Formula & Case & Method & Remark & Result \\
\hline
H-terminated Si(111) (one H per surface Si atom) & etch step (*Si)SiH2Cl + HCl(g) → *SiH + SiH2Cl2(g) (HCl breaking the last Si-Si back bond), 1.15 nm² slab model & r2SCAN+rVV10 & - & newly formed Si–H bond distance in the product state 1.50 Å \\
Si0.5Ge0.5(100)-(2×1) surface, each dimer atom capped by one F & etch step H(g) → H (on its neighbour Si), with the surface's Ge-Si parted (the first reaction of H• near the Ge-Si back bond of (*Si)2GeF2; once the site has reacted with 1 F2), at a site where one Si atom starts bonded to Si at 2.35, Ge at 2.39, Ge at 2.39, Ge at 2.40 Å, 1.22 nm² cell & r2SCAN+rVV10 & one random arrangement of the alloy & d(Si–H) of the new bond in the product 1.52 Å \\